DFT results

compound & system & functional & remark & work function of the bare surface [eV] \\
\hline
clean Cu(100) & ordered monolayer of the amine C4H11N (R-NH2 → RNH2*, R = butyl), coverage 5.26 molecules nm⁻², 2 per surface cell & optB88-vdW on rev-vdW-DF2 geometries & not checked against measurements; noisy by about 0.05 eV & 4.83 \\